DFT results

| Crystal | Symmetry | Case | Method | Remark | Net spin moment of the cell [μB] | Largest spin moment on one atom [μB] |
|---|---|---|---|---|---|---|
| Li2TaNbO6 | R3 | Ti substituting for Ta, 1 in 4 | PBE+U | doubtful | 0.000 | 0.001 |
| ordered In$_{0.5}$Ga$_{0.5}$N | P3m1, no. 156 | neutral In monovacancy, 36-atom supercell | GGA-PBEsol | - | 2.972 | 0.477 |
| β-Sn$_{3}$N$_{4}$ | P6$_{3}$/m, no. 176 | substitutional Ga impurity at the Sn site, site fraction 1/12 | DFT-LDA | doubtful | 0.149 | 0.086 |
| AlN | - | neutral Al self-interstitial, 48-atom supercell | GGA-PBE | - | 1 | 0.301 |
| InSb | - | neutral Sb-on-In antisite, 32-atom supercell | GGA-PBEsol | doubtful: the moment doesn't fit the electron count, so bands are partly filled on this k-mesh | 0.749 | 0.057 |
| cotunnite (PbCl$_{2}$) | - | substitutional In impurity at the Pb site, site fraction 1/8 | DFT-LDA | - | 1 | 0.437 |
| Cu2O | Pn-3m | Hg substituting for Cu, 1 in 16 | GGA-PBEsol | doubtful | 0.160 | 0.024 |
| rutile HfO$_{2}$ | - | substitutional N impurity at the O site, dopant: N, 6.25% | GGA-PBE | - | 1 | 0.497 |
| In2GaAlSb4 | Pm | neutral Sb vacancy (next to 1 Ga and 3 In), 32-atom cell | GGA-PBE | doubtful | 0.309 | 0.030 |
| BeZnO$_{2}$ | P3m1, no. 156 | substitutional Bi impurity at the Zn site (site 1 of 3), site fraction 1/12 | HSE06 hybrid DFT | doubtful | 0.500 | 0.131 |
| YNbO$_{4}$ | P2/c, no. 13 | substitutional W impurity at the Nb site, site fraction 1/4 | GGA-PBEsol | - | 1 | 0.587 |
| CuPt-ordered Ga2PAs | R3m | neutral Ga vacancy (next to 3 As and 1 P), 28-atom cell | GGA-PBE | doubtful: the moment doesn't fit the electron count, so bands are partly filled on this k-mesh | 0.674 | 0.119 |
| antifluorite Mg$_{2}$Si | - | neutral Mg monovacancy, 24-atom supercell | GGA-PBEsol | doubtful | 0.214 | 0.012 |
| ordered SrSe$_{0.5}$S$_{0.5}$ | P4/nmm, no. 129 | neutral Sr monovacancy (next to 1 S and 5 Se), 32-atom supercell | PBE+D3(BJ) | doubtful: the moment doesn't fit the electron count, so bands are partly filled on this k-mesh | 1.551 | 0.661 |
| ordered Sn$_{0.25}$Si$_{0.75}$O$_{2}$ | Immm, no. 71 | substitutional Ag impurity at the Si site (6-fold site), site fraction 1/12 | GGA-PBE | - | 1 | 0.381 |
| xenotime YPO4 | I41/amd | neutral P vacancy, 36-atom cell | r2SCAN meta-GGA | - | 5 | 1.150 |
| Ge3BrI5 | P3m1 | In substituting for Ge (site 2 of 3), 8.33% In | HSEsol | doubtful | 0.500 | 0.176 |
| SiC$_{7}$ | P-42m, no. 111 | neutral H in an interstitial position, +0.8% biaxial strain in the (001) plane, 32-atom supercell | vdW-DF-cx | - | 1 | 0.310 |
| W$_{2}$Mo$_{2}$S$_{7}$Se | P3m1, no. 156 | neutral Mo monovacancy (site 1 of 2), 36-atom supercell | rev-vdW-DF2 | doubtful: the moment doesn't fit the electron count, so bands are partly filled on this k-mesh | 0.780 | 0.090 |
| ordered Si$_{0.5}$Ge$_{0.5}$ | P-3m1, no. 164 | substitutional P impurity at the Ge site (site 2 of 3), site fraction 1/24 | r²SCAN+rVV10 | doubtful: the moment doesn't fit the electron count, so bands are partly filled on this k-mesh | 0.750 | 0.031 |
| NaBaPdH$_{3}$ | P6$_{3}$/mmc, no. 194 | substitutional Ca impurity at the Na site, site fraction 1/6 | revPBE | - | 0.994 | 0.123 |
| ordered Mg$_{0.5}$Zn$_{0.5}$Cl$_{2}$ | - | substitutional Cu impurity at the Zn site in a sheet, dopant: Cu, 16.7% | AM05 | - | 1 | 0.464 |
| macedonite (PbTiO$_{3}$) | - | substitutional Cl impurity at the O site (next to 1 Ti), dopant: Cl, 8.33% | PBEsol+U | - | 1 | 0.599 |
| ordered Mg$_{0.5}$Zn$_{0.5}$Se | P6$_{3}$mc, no. 186 | substitutional Sb impurity at the Mg site, dopant: Sb, 25% | TASK | doubtful | 0.469 | 0.101 |